Calculated properties

## GaN (gallium(III) nitride), B_{Ga}–Fe_{Ga} complex, charge +1, spin 3, about C1 symmetry, nucleus: Ga with 4 N at 1.95 to 1.96 Å, 3.23 Å from the atom with the most spin
r2SCAN on HSE06 geometries results
remark: a state with opposed spins is lower; not HSE06's ground state; the isotropic part lacks core polarization; in a test radical the isotropic part was over 25% off the all-electron value
A_iso(⁶⁹Ga): 6.41 MHz
dipolar hyperfine coupling T(⁶⁹Ga) (A∥ = A_iso + 2T): 0.91 MHz

## monoclinic gallium(III) oxide, Hf_{Ga}–Vac_{Ga} complex, charge -1, spin 1/2, on the Ga site with 4 O at a mean 1.84 Å and the Ga site with 4 O at a mean 1.84 Å, about Cs symmetry, nucleus: Ga with 4 O at 1.83 to 1.86 Å, 4.28 Å from the atom with the most spin
DFT-HSE06 results
remark: this charge is never the stable one; the isotropic part lacks core polarization
A_iso(⁶⁹Ga): -4.45 MHz
dipolar hyperfine coupling T(⁶⁹Ga) (A∥ = A_iso + 2T): 0.30 MHz